PBEsol+D3(BJ) gives Na2SrSnS4 (space group I-42m, no. 121) a calculated band gap E_g of 2.29 eV. In the lab, Na2SrSnS4 (trigonal, R3c) shows a band gap of 3.12 eV. PBE gives tetragonal potassium bifluoride (+0.75% uniaxial strain along [100]) a calculated band gap E_g of 6.90 eV.